DFT results

According to DFT (r2SCAN), polar orthorhombic (Pca21) Hf0.5Zr0.5O2 with K on 6.25% of the cation sites and compensating vacancies on 4.69% of the O sites (stress-free, one quasi-random Hf15Zr15K2O61 cell) (remark: a more distorted form of the stress-free polar phase is lower) has a mean static permittivity (at fixed strain) of 22.9, a static permittivity along the long axis a (at fixed strain) of 20.7, a static permittivity along b (at fixed strain) of 23.5 and a static permittivity along the polar axis c (at fixed strain) of 24.5.